Simulation summary

Compound, Case, Method, Remark, Result
non-crystalline Al2O3 with 7.2 surface OH groups per square nanometer, "MoO2Cl2 adsorbed on a full inhibitor layer of pivalic acid (bound by tBuCOOH + OH* → C5H9O2* + H2O; 3.6 per nm²), less one molecule per cell,, 1.11 nm² surface unit cell", transition-state theory on HSE06-D3(BJ)//r²SCAN+rVV10, not checked against measurements; one patch of a glass that a learned potential made; the slab has a lower form; with estimated vibrations, Arrhenius activation energy of molecular desorption (400 °C) 1.08 eV; log10 of the rate constant of molecular desorption in s⁻¹ (250 °C) 6.8; log10 of the rate constant of molecular desorption in s⁻¹ (400 °C) 9.2; log10 of the rate constant of molecular desorption in s⁻¹ (550 °C) 10.6
bare Mo(110), "bis(ethylcyclopentadienyl)ruthenium adsorbed on a full inhibitor layer of trimethoxy(propyl)silane (bound by Si(nPr)(OMe)3 → SiC5H13O2* + CH2O* + ½ H2; 2.0 per nm²), 1.54 nm² cell", transition-state theory on rev-vdW-DF2//r²SCAN+rVV10, not checked against measurements; with estimated vibrations, Arrhenius activation energy of molecular desorption (250 °C) 0.58 eV; log10 of the rate constant of molecular desorption in s⁻¹ (150 °C) 11.4; log10 of the rate constant of molecular desorption in s⁻¹ (250 °C) 12.7